Computed values

| Compound | System | Functional | Remark | Eth (thermochemical, 0 K) [eV] |
|---|---|---|---|---|
| gas-phase dissociative electron attachment e⁻ + phenol → OPh⁻ + H | - | CCSD(T)//ωB97X-D3(BJ) | not checked against measurements | 1.45 |
| the gas-phase dissociative electron attachment e⁻ + SiHI → SiI⁻ + H | - | PBE0-D3(BJ)//ωB97X-D3(BJ) | not checked against measurements | 1.32 |
| dissociative electron attachment to gas-phase V(NH2)4 producing V(NH2)3⁻ and NH2 | - | r2SCAN-D4//ωB97X-D3(BJ) | not checked against measurements | 3.11 |
| the gas-phase dissociative ionization e⁻ + Mo(CO)3(PMe3) → Mo(CO)3⁺ + PMe3 + 2 e⁻ | - | PBE0-D3(BJ)//ωB97X-D3(BJ) | not checked against measurements | 9.93 |
| gas-phase dissociative electron attachment e⁻ + AlH2(OMe) → AlH2⁻ + OCH3 | - | r2SCAN-D4//ωB97X-D3(BJ) | not checked against measurements | 3.71 |
| dissociative electron attachment to gas-phase SiHFClBr yielding SiHFBr⁻ + Cl | - | PBE0-D3(BJ)//ωB97X-D3(BJ) | not checked against measurements | 2.61 |
| B(AsH3) + H⁻ channel of DEA to gaseous BH(AsH3) | - | B2GP-PLYP-D3(BJ)//ωB97X-D3(BJ) | not checked against measurements; a ground state's spin is unsure; a species has a lower, rearranged form; the neutral has a lower form | 3.07 |
| the gas-phase dissociative electron attachment e⁻ + ReO2(NMe2) → ReO2⁻ + NMe2 | - | B2GP-PLYP-D3(BJ)//ωB97X-D3(BJ) | not checked against measurements | 2.29 |
| gas-phase ion-pair process e⁻ + Ge(SH)4 → Ge(SH)3⁺ + SH⁻ + e⁻ | - | PBE0-D3(BJ)//ωB97X-D3(BJ) | not checked against measurements | 7.87 |
| gas-phase dissociative electron attachment e⁻ + ZnHEt → ZnEt⁻ + H | - | CCSD(T)//ωB97X-D3(BJ) | not checked against measurements | 2.52 |
| formation of the MoOCl⁺/I⁻ ion pair in electron collisions with free MoOClI molecules | - | CCSD(T)//ωB97X-D3(BJ) | not checked against measurements; some of this molecule's thresholds have a large triples correction | 8.43 |
| gas-phase dissociative ionization e⁻ + RuCpMe → RuCp + CH3⁺ + 2 e⁻ | - | ωB97M-V//ωB97X-D3(BJ) | not checked against measurements | 12.61 |
| gas-phase ion-pair formation e⁻ + Ti(SiH3)(OMe)3 → Ti(SiH3)(OMe)2⁺ (rearranged) + OCH3⁻ + e⁻ | - | ωB97M-V//ωB97X-D3(BJ) | not checked against measurements; a ground state's spin is unsure | 9.36 |
| dissociative electron attachment to gas-phase AsO2 yielding AsO⁻ + O | - | B2GP-PLYP-D3(BJ)//ωB97X-D3(BJ) | not checked against measurements | 2.33 |
| gas-phase dissociative ionization e⁻ + Ru(allyl)2(cod) → Ru(allyl)(cod) + allyl⁺ + 2 e⁻ | cod: 1,5-cyclooctadiene | B2GP-PLYP-D3(BJ)//ωB97X-D3(BJ) | not checked against measurements | 10.83 |
| the gas-phase ion-pair formation e⁻ + Zn(dmae)2 → Zn(dmae)⁻ (rearranged) + dmae⁺ (rearranged) + e⁻ | dmae: 2-dimethylaminoethoxo | r2SCAN-D4//ωB97X-D3(BJ) | not checked against measurements | 7.93 |
| gas-phase dissociative electron attachment e⁻ + Ta(NtBu)(NMe2)3 → Ta(NtBu)(NMe2)2 + NMe2⁻ | - | PBE0-D3(BJ)//ωB97X-D3(BJ) | not checked against measurements | 3.47 |
| gas-phase dissociative ionization e⁻ + SiEt2 → SiEt + C2H5⁺ + 2 e⁻ | - | B2GP-PLYP-D3(BJ)//ωB97X-D3(BJ) | not checked against measurements | 10.98 |
| gas-phase dissociative ionization e⁻ + Nb(NMe2)4 → Nb(NMe2)3 + NMe2⁺ + 2 e⁻ | - | PBE0-D3(BJ)//ωB97X-D3(BJ) | not checked against measurements; a ground state's spin is unsure; the ion is taken intact, though it has a lower isomer | 12.14 |
| OH⁺ + ScO + 2e⁻ fragmentation channel of gas-phase ScO(OH) under electron impact | - | r2SCAN-D4//ωB97X-D3(BJ) | not checked against measurements | 17.72 |
| gas-phase dissociative ionization e⁻ + HfCl2(OtBu) → HfCl(OtBu)⁺ + Cl + 2 e⁻ | - | PBE0-D3(BJ)//ωB97X-D3(BJ) | not checked against measurements | 11.70 |
| gas-phase dissociative ionization e⁻ + GaF3(SMe2) → GaF2(SMe2) + F⁺ + 2 e⁻ | - | ωB97M-V//ωB97X-D3(BJ) | not checked against measurements | 22.91 |
| the gas-phase dissociative ionization e⁻ + Htriaz → (CH3)2CHNNNH + iPr⁺ + 2 e⁻ | parent molecule: 1,3-diisopropyltriazene | ωB97M-V//ωB97X-D3(BJ) | - | 10.54 |
| reaction GaH3(PH3)(g) + e⁻ → GaH2(PH3)⁺(g) + H(g) + 2e⁻ | - | PBE0-D3(BJ)//ωB97X-D3(BJ) | not checked against measurements | 9.23 |